Task: estimate the r2SCAN+U result for triclinic Ca6La2Mn7CrO24 (P-1, no. 2).
Answer: mean atomic volume 11 Å^3/atom

Q: What does r²SCAN give for monoclinic Ba3AuZn (P21/m, no. 11)?
A: The mean atomic volume is 42 Å^3/atom.

Q: What does r2SCAN+rVV10 give for RbUSe2F (P21/m)?
A: The mean atomic volume is 29 Å^3/atom.

Task: estimate the r²SCAN result for tetragonal Ca2Rh3ZnAs4 (P-4m2, no. 115).
Answer: mean atomic volume 18 Å^3/atom

Q: What does r2SCAN+U give for orthorhombic Sr4Mo3O10 (Immm, no. 71)?
A: The mean atomic volume is 13 Å^3/atom.

Q: What does r²SCAN give for tetragonal Y2CrPt9 (P4/mmm, no. 123)?
A: The mean atomic volume is 16 Å^3/atom.

Q: What does r²SCAN give for trigonal K2Np(PO4)2 (P-3, no. 147)?
A: The mean atomic volume is 17 Å^3/atom.

Q: What does r²SCAN give for trigonal Rb3BiPu2O9 (P3m1, no. 156)?
A: The mean atomic volume is 16 Å^3/atom.

Task: estimate the r2SCAN+rVV10 result for YbAtF (P4/nmm).
Answer: mean atomic volume 25 Å^3/atom

Task: estimate the r2SCAN+U result for Rb2NaFeO3 (Cmme).
Answer: mean atomic volume 17 Å^3/atom

Q: What does r2SCAN+U+rVV10 give for Tl2FeSbF6 (P21/m)?
A: The mean atomic volume is 17 Å^3/atom.

Q: What does r²SCAN give for monoclinic LaY3Sc (C2/c, no. 15)?
A: The mean atomic volume is 33 Å^3/atom.

Q: What does r²SCAN give for Zn3Ga7 (C2/m)?
A: The mean atomic volume is 17 Å^3/atom.

Q: What does r²SCAN give for LiSnS2 (R-3m)?
A: The mean atomic volume is 19 Å^3/atom.

Task: estimate the r²SCAN result for monoclinic Ca4In5Sn2 (P2/m, no. 10).
Answer: mean atomic volume 27 Å^3/atom

Task: estimate the r²SCAN result for KCo2As2 (I4/mmm).
Answer: mean atomic volume 19 Å^3/atom